DFT results

When H interstitial near the o-HfO2(100)/a-Al2O3 interface (within amorphous Al2O3, 3.5 Å off interface 1, attached to 1 O in charge state q = +1, to 2 Al in charge state q = -1) is calculated with HISS (remark: one site in one model; a metastable level in HSE06; its depth differs with its charge; the same calculation in HSE06 missed its lab check), the transition level above valence band of orthorhombic HfO2 (+1/0) is 6.49 eV.
When an O vacancy plus H close to the interface between orthorhombic-phase HfO2(100) and amorphous SiO2 (d = 0.7 Å from interface 1, in the o-HfO2 region) is calculated with r2SCAN (remark: one site in one model; one charge is only metastable; the passivant doesn't stay bonded at the defect; the defect moves or rebonds away from this site; its depth differs with its charge; the same calculation in HSE06 missed its lab check), the transition level above valence band of orthorhombic HfO2 (+3/+2) is 4.90 eV.